Calculated properties

Within ensemble Monte Carlo (on r²SCAN's valleys corrected by HSE06), wurtzite CdS (P6₃mc, hexagonal) is found to have a (v_peak − vd(2E_peak))/v_peak for electrons of 32 %, a peak drift velocity vp of electrons of 2.02 10⁷ cm/s, a field E at which electron vd reaches 90% of v_max of 47 kV/cm, a μe along the field (Monte Carlo) of 550 cm²/(V s), a field E_peak of maximum electron drift velocity of 59 kV/cm and an electron ⟨E⟩ at 100 kV/cm of 1.211 eV.

chalcopyrite In₀.₅Ga₀.₅P was studied in ensemble Monte Carlo (on r²SCAN's valleys corrected by HSE06), where its (v_peak − vd(2E_peak))/v_peak for electrons equals 25 %, its peak drift velocity vp of electrons equals 1.67 10⁷ cm/s, its field E at which electron vd reaches 90% of v_max equals 7.2 kV/cm, its μe along the field (Monte Carlo) equals 3500 cm²/(V s), its field E_peak of maximum electron drift velocity equals 10 kV/cm and its electron ⟨E⟩ at 100 kV/cm equals 0.458 eV.